{"compound": "TiAl3 (titanium trialuminide)", "space_group": "Imm2, No. 44", "method": "PBE", "calculated bandgap [eV]": 0.00, "measured": "TiAl3 (phase not stated): band gap 0 eV (metallic, no gap)"}
{"compound": "WMoS4", "space_group": "P-6m2, No. 187", "system": "-1% uniaxial strain along [1-100]", "method": "GFN1-xTB (tight binding)", "remark": "doubtful: it relaxed to a cell whose proportions differ from the given one's by over 8%", "volume [Å^3/atom]": 17.2}